Computed values

r²SCAN predicts that LiCrVO4 [Imma] has a volume of 10 Å³ per atom.
PBE predicts that Ce<sub>3</sub>CuGa<sub>2</sub>Al<sub>3</sub> [P-62m, no. 189] has a largest atomic moment of 0.50 μB, a magnetisation of 0.00 T, a size of the spin polarisation at Fermi level of 0.0 % and a lead of parallel spins over the best other order of -3 meV per magnetic atom.
PBE gives Mn<sub>3</sub>Pd<sub>2</sub>Pt [P4/mmm, no. 123] a largest atomic moment of 3.79 μB, a magnetisation of 0.00 T, a size of the spin polarisation at Fermi level of 0.0 % and a lead of parallel spins over the best other order of -284 meV per magnetic atom.
r²SCAN+U predicts that CsCaCrF<sub>6</sub> [Imma, no. 74] has a density of 3.60 g/cm³ and an energy above competing phases of 14 meV/atom.
r²SCAN predicts that Ti2VB6 [R-3m] has a formation energy of -1.0 eV per atom.
HSE06 gives SrIn<sub>2</sub>AsP [P-3m1, no. 164] a calculated band gap of 0.6 eV.
r²SCAN gives MnIrAs [Pnma, no. 62] a density of 11.57 g/cm³, a cohesive energy of 4.73 eV/atom and a states at Fermi level of 0.44 per eV per atom.
PBE gives UCa5C4 [C2] a magnetic moment of 0.0 μB per atom.
r²SCAN+U+rVV10 gives Fr<sub>3</sub>Mn<sub>2</sub>F<sub>9</sub> [C2, no. 5] a formation energy of -2.9 eV per atom.
r²SCAN+U+rVV10 fit to orders predicts that MnBr<sub>2</sub> [P-3m1, no. 164] has a Curie-Weiss temperature by the fit to orders of 6 K. Experiment gives MnBr2 (P-3m1) a Curie-Weiss temperature of -2 K (fit 70-180 K).
r²SCAN+rVV10 gives scheelite-type LuVO4 [I41/a] a magnetic moment of 0.0 μB per atom.
r²SCAN predicts that K<sub>2</sub>Li<sub>2</sub>PbO<sub>4</sub> [P-1, no. 2] has a mass that the first step gives off as O2 of 2.9 %.